Q: What does rev-vdW-DF2 give for Pb2AlPd3Br2 (Imm2) (at 4.5 GPa)?
A: The longest Br–neighbour distance in the first coordination sphere is 2.854 angstrom and the volume strain ε_V is -10.87 %.

Q: What does r²SCAN+rVV10 give for manganese dibromide (MnBr2) (C2/m) (+1.6% biaxial strain in the (001) plane)?
A: The longest Br–neighbour distance in the first coordination sphere is 2.701 angstrom and the ε_zz (z normal to the (001) plane) is -1.138 %.

Q: What does rev-vdW-DF2 give for Sn2AsBr (Pmn21) (-1% biaxial strain in the (010) plane)?
A: The longest Br–neighbour distance in the first coordination sphere is 2.918 angstrom and the ε_zz (z normal to the (010) plane) is 0.603 %.

Task: estimate the rev-vdW-DF2 result for PtBrCl (Cc) (+1% biaxial strain in the (010) plane).
Answer: longest Br–neighbour distance in the first coordination sphere 2.440 angstrom and ε_zz (z normal to the (010) plane) -0.777 %

Q: What does PBE+D3(BJ) give for Ru2Cl5Br (Amm2) (-1.5% biaxial strain in the (001) plane)?
A: The longest Br–neighbour distance in the first coordination sphere is 2.481 angstrom and the ε_zz (z normal to the (001) plane) is 0.942 %.

Q: What does r2SCAN give for Th2N2BrCl (P21/m) (+1.5% biaxial strain in the (001) plane)?
A: The longest Br–neighbour distance in the first coordination sphere is 4.170 angstrom and the ε_zz (z normal to the (001) plane) is -0.864 %.

Task: estimate the PBE+D3(BJ) result for VBrCl (Cm) (-1% uniaxial strain along [100]).
Answer: longest Br–neighbour distance in the first coordination sphere 2.592 angstrom and average transverse strain 0.222 %

Q: What does PBE+D3(BJ) give for demicheleite-(Br) (BiSBr) (Pnma) (+1.2% uniaxial strain along [001])?
A: The longest Br–neighbour distance in the first coordination sphere is 3.048 angstrom and the average transverse strain is -0.345 %.